Simulation summary

r2SCAN+rVV10 shifted to the HSE06 gap gives Tl₃Nd₂PmSe₆ (space group #12) a refractive index for 589 nm light polarised parallel to the b-axis of 2.99, an index of refraction along a at a wavelength of 589 nm of 2.99 and a refractive index at 589 nm normal to the ab plane of 3.05.

r2SCAN+rVV10 shifted to the HSE06 gap gives BaAg₂SnSe₃S (space group #1) a principal refractive index at 589 nm (50° from b) of 2.71, an index of refraction at 589 nm along a principal axis tilted 43° from a of 2.99 and a refractive index n for 589 nm light polarised at 44° to the c axis of 3.02.

r2SCAN+rVV10 shifted to the HSE06 gap gives Ba₃ScP₃ (space group #62) an index of refraction along a at a wavelength of 589 nm of 3.69, a refractive index for 589 nm light polarised parallel to the b-axis of 3.57 and a RI at 589 nm (along c) of 3.49.

r2SCAN shifted to the HSE06 gap predicts that Ba₂NbO(PO₄)₂F (space group #4) has a refractive index n for 589 nm light polarised at 4° to the c axis of 1.73, a refractive index for 589 nm light polarised parallel to the b-axis of 1.73 and a RI at 589 nm (almost normal to the bc plane) of 1.77.

r2SCAN+rVV10 shifted to the HSE06 gap predicts that Tl₃Ac₂NpS₆ (space group #12) has a refractive index at 589 nm normal to the ab plane of 2.61, an index of refraction along a at a wavelength of 589 nm of 2.76 and a refractive index for 589 nm light polarised parallel to the b-axis of 2.76.

r2SCAN shifted to the HSE06 gap gives Y₂Ag₅F₁₂ (space group #12) a refractive index n for 589 nm light polarised at 26° to the c axis of 1.65, a principal refractive index at 589 nm (3° from b) of 1.99 and an index of refraction at 589 nm along a principal axis tilted 25° from a of 2.28.

r2SCAN+rVV10 shifted to the HSE06 gap predicts that Sr₈AuBi₅ (space group #82) has a refractive index at 589 nm (E ⊥ c) of 3.47 and a RI at 589 nm (along c) of 3.10.

r2SCAN shifted to the HSE06 gap gives KMoSbO₅ (space group #14) a refractive index n for 589 nm light polarised at 13° to the c axis of 1.97, a refractive index for 589 nm light polarised parallel to the b-axis of 1.98 and an index of refraction at 589 nm along a principal axis tilted 31° from a of 2.00.

r2SCAN shifted to the HSE06 gap gives Cu₂HgSiSe₄ (space group #121) a refractive index at 589 nm (E ⊥ c) of 3.31 and a RI at 589 nm (along c) of 3.25.

r2SCAN shifted to the HSE06 gap+SOC gives Na₃BiO(OH)₄·2H₂O (space group #2) a refractive index n for 589 nm light polarised at 19° to the c axis of 1.68, a RI at 589 nm (almost normal to the bc plane) of 1.73 and a principal refractive index at 589 nm (18° from b) of 1.76.

r2SCAN+rVV10 shifted to the HSE06 gap gives Na₃TlAs₂ (space group #72) an index of refraction along a at a wavelength of 589 nm of 4.03, a refractive index for 589 nm light polarised parallel to the b-axis of 4.36 and a RI at 589 nm (along c) of 3.18.

r2SCAN+rVV10 shifted to the HSE06 gap gives Rb3Tl3MgCl8 (space group R-3m) a refractive index at 589 nm (E ⊥ c) of 1.75 and a RI at 589 nm (along c) of 1.78.

r2SCAN shifted to the HSE06 gap gives SrMgSi (space group #194) a refractive index at 589 nm (E ⊥ c) of 4.01 and a RI at 589 nm (along c) of 2.39.

r2SCAN shifted to the HSE06 gap gives Ba₂Ho(BO₃)₂Cl (space group #11) a refractive index n for 589 nm light polarised at 37° to the c axis of 1.72, a refractive index for 589 nm light polarised parallel to the b-axis of 1.78 and an index of refraction at 589 nm along a principal axis tilted 31° from a of 1.79.

r2SCAN+rVV10 shifted to the HSE06 gap predicts that CsRb₂PuCl₈ (space group #10) has an index of refraction along a at a wavelength of 589 nm of 1.63, a refractive index for 589 nm light polarised parallel to the b-axis of 1.66 and a refractive index at 589 nm normal to the ab plane of 1.85.

r2SCAN+rVV10 shifted to the HSE06 gap gives C₁₄H₁₁EuN₂O₁₁ (space group #2) a refractive index n for 589 nm light polarised at 23° to the c axis of 1.54, a principal refractive index at 589 nm (19° from b) of 1.85 and an index of refraction at 589 nm along a principal axis tilted 27° from a of 1.95.

r2SCAN+rVV10 shifted to the HSE06 gap predicts that Na₄U₃S₈ (space group #166) has a refractive index at 589 nm (E ⊥ c) of 3.06 and a RI at 589 nm (along c) of 2.04.

r2SCAN+U+rVV10 shifted to the HSE06 gap gives rubidium manganese tribromide (RbMnBr₃) (space group #185) a refractive index at 589 nm (E ⊥ c) of 1.85 and a RI at 589 nm (along c) of 1.88.

r2SCAN shifted to the HSE06 gap+SOC gives Na₄Au₂BiSb (space group #38) an index of refraction along a at a wavelength of 589 nm of 2.55, a refractive index for 589 nm light polarised parallel to the b-axis of 3.27 and a RI at 589 nm (along c) of 4.04.

r2SCAN shifted to the HSE06 gap predicts that KTlBeF₆ (space group #11) has an index of refraction at 589 nm along a principal axis tilted 53° from a of 1.54, a refractive index n for 589 nm light polarised at 30° to the c axis of 1.55 and a refractive index for 589 nm light polarised parallel to the b-axis of 1.57.

r2SCAN+U+rVV10 shifted to the HSE06 gap gives Mg₂CoI₆ (space group #162) a refractive index at 589 nm (E ⊥ c) of 2.21 and a RI at 589 nm (along c) of 2.16.

r2SCAN+U shifted to the HSE06 gap predicts that NiRuF₅ (space group #15) has a refractive index for 589 nm light polarised parallel to the b-axis of 1.66, an index of refraction at 589 nm along a principal axis tilted 11° from a of 1.66 and a refractive index n for 589 nm light polarised at 38° to the c axis of 1.69.

r2SCAN shifted to the HSE06 gap gives Cu(O₂)(SeO₃) (space group #19) an index of refraction along a at a wavelength of 589 nm of 2.07, a refractive index for 589 nm light polarised parallel to the b-axis of 2.92 and a RI at 589 nm (along c) of 2.38.

r2SCAN+U shifted to the HSE06 gap gives Cs₅CdNi₄F₁₅ (space group #194) a refractive index at 589 nm (E ⊥ c) of 1.57 and a RI at 589 nm (along c) of 1.58.